HSE06 gives triclinic Ba8 Hg1 O32 Sr7 [P1, triclinic] a calculated band gap Eg of 3.38 eV.
HSE06 predicts that cubic Ag2 Cl4 Mg1 [Fd-3m, cubic] has a calculated band gap Eg of 3.93 eV.
r2SCAN+rVV10 gives trigonal As2 Sb2 Te3 [P-3m1, trigonal] an atomic volume of 30.4 Å3/atom.
r2SCAN+rVV10 gives cubic Re1 Se1 Te1 [F-43m, cubic] a flatness of the equilibrium crystal shape of 1, a Wulff shape elongation of 1 and a nanoparticle formation energy (size 5 nm) of -0.152 eV per atom.
r2SCAN predicts that trigonal B5 Ga1 Hf1 Mg1 Sc1 [P-3m1, trigonal] has a net magnetization of 0.00 μB/atom.
r2SCAN+rVV10 predicts that orthorhombic Be3 Hg1 Te4 [Pmn2₁, orthorhombic] has a shear modulus of 32 GPa and an E of 80 GPa.
r2SCAN predicts that a (2-1-12)-oriented surface of trigonal K2 S9 Sc6 [P-31m, trigonal] has a surface energy γ of 0.48 J/m².
G0W0 from r2SCAN (with r2SCAN's spin-orbit coupling added) predicts that monoclinic Ag2 Hg2 S2 Se3 Si1 [C2, monoclinic] has a minimum vertical band gap from one-shot GW with spin-orbit coupling of 1.36 eV and a calculated energy difference between the lowest direct and fundamental quasiparticle gaps (G₀W₀ including spin–orbit coupling) of 0.07 eV.
r2SCAN gives a neutral O vacancy in Sr2Sc2O5 [Ima2] (O-rich) a ΔEf of 6.55 eV.
the study of adsorption in HSE06+D4 (starting from r2SCAN's structures) predicts that a (100)-oriented surface of monoclinic Ga1 Mn1 O3 [C2/m, monoclinic] (slab: large) has an OH adsorption energy (HSE06+D4) of 1.47 eV.
r2SCAN predicts that La13Nd6O28 [P-3m1] (remark: 4f levels left out) has a calculated band gap Eg of 0.00 eV.
BEEF-vdW, on RPBE's structures predicts that a (01-12)-oriented surface of trigonal C3 Sc1 Ta2 [P-3m1, trigonal] (slab: large) has a BEEF-vdW hydrogen adsorption energy E_ads of -0.48 eV.
r2SCAN+rVV10 gives orthorhombic K2 P2 Pt1 [Cmcm, orthorhombic] a net magnetization of 0.00 μB/atom.
the study of a defect in HSE06 (with r2SCAN+rVV10's lattice and size correction) gives an In dopant on a Be site (In(Be)) in monoclinic Be1 N3 P1 Zn1 [Cc, monoclinic] a HSE06 indium donor ionization energy of 0.90 eV, an EA − E_VBM of the defect (HSE06) of 4.76 eV and a deepest defect level from the nearest band edge (HSE06) of 0.90 eV.
r2SCAN gives KScO2 [Pna21] a bulk elastic modulus of 52 GPa.
HSE06 predicts that rhombohedral Ca1 P6 Pt4 [R-3, rhombohedral] has a calculated smallest direct gap of 1.41 eV and a calculated band gap with SOC of 1.17 eV.
r2SCAN gives TaNi4Pb [F-43m] a bulk elastic modulus of 197 GPa.
r2SCAN predicts that a neutral vacant Zn site (Vac(Zn)) in trigonal Mg10 N24 O1 Te1 W6 Zn10 [P3, trigonal] has a net moment change per monovacancy (ΔM_vac) of 0.00 μB.
r2SCAN+rVV10 predicts that a (010)-oriented surface of monoclinic Ga1 I3 In1 [P2₁/c, monoclinic] has a surface energy γ of 0.17 J/m².
r2SCAN gives cubic Be1 Nb1 Ni6 [Pm-3m, cubic] (remark: the magnetic order is undecided) a net magnetization of 0.07 μB/atom.
r2SCAN predicts that triclinic Hf15 N14 O10 Sn1 [P1, triclinic] has a calculated smallest direct gap of 1.95 eV.
PBEsol gives a (100)-oriented surface of tetragonal Ga1 O6 Pt2 [P4₂/mnm, tetragonal] a vacuum work function of 6.86 eV.
r2SCAN gives a (010)-oriented surface of B33 HfPt a vacuum work function of 4.09 eV.
r2SCAN gives triclinic Ca23 O48 Pb1 Po1 W7 [P-1, triclinic] a density ρ of 5.40 g cm⁻³, an energy relative to the most stable decomposition products of 27 meV atom⁻¹ and a cohesive energy of 5.97 eV per atom.